Simulation summary

At the r2SCAN+rVV10 level, a surface Al atom (bonded to 3 O, and to F of the adsorbate; 0.5 Å above the adsorbate-free surface's top heavy atom) beside reacted MoF6 (split into F4Mo (on Al and O) and 2 × F (on Al)) on bare (0001) surface of α-Al2O3 (coverage 0.73 per nm²) (remark: other products may be lower) shows a shortest Al–O bond of 1.71 Å, a distance from Al to its farthest bonded O neighbor of 1.94 Å and a d(Al–F_ads) of 1.66 Å.